DFT results

r²SCAN run on Sr2MnZn2As2O2 (space group I4/mmm) finished: modulus of rigidity (G) = 43 GPa, Young's modulus of elasticity = 107 GPa
r²SCAN run on YNi3ZnAl (space group P2/m) finished: modulus of rigidity (G) = 65 GPa, Young's modulus of elasticity = 168 GPa
r²SCAN run on tetragonal YNbRu₂ (space group P4/mmm, #123) finished: modulus of rigidity (G) = 69 GPa, Young's modulus of elasticity = 183 GPa
r²SCAN+rVV10 run on pyrite-type AuSb₂ finished: modulus of rigidity (G) = 31 GPa, Young's modulus of elasticity = 83 GPa
LDA run on trigonal Hf₃TaAl₂C₂ (space group P3m1, #156) finished: modulus of rigidity (G) = 119 GPa, Young's modulus of elasticity = 288 GPa
r²SCAN run on tetragonal MnBe₇Sn₈Sb₁₆ (space group I4̄, #82) finished: modulus of rigidity (G) = 31 GPa, Young's modulus of elasticity = 78 GPa
r²SCAN+rVV10 run on cubic PbHfO₃ finished: modulus of rigidity (G) = 96 GPa, Young's modulus of elasticity = 245 GPa
r²SCAN run on orthorhombic Zr₅Ge₂Te₂ (space group Cmce, #64) finished: modulus of rigidity (G) = 57 GPa, Young's modulus of elasticity = 145 GPa
r²SCAN+rVV10 run on orthorhombic SrPdIn₄ (space group Cmcm, #63) finished: modulus of rigidity (G) = 30 GPa, Young's modulus of elasticity = 78 GPa
r²SCAN+rVV10 run on orthorhombic LiSrBS₃ (space group Pnma, #62) finished: modulus of rigidity (G) = 23 GPa, Young's modulus of elasticity = 58 GPa
r²SCAN run on cubic TiNbTc₂ (space group Fm3̄m, #225) finished: modulus of rigidity (G) = 101 GPa, Young's modulus of elasticity = 265 GPa
r²SCAN+rVV10 run on tetragonal K₅CuO₂S (space group P4/mmm, #123) finished: modulus of rigidity (G) = 13 GPa, Young's modulus of elasticity = 34 GPa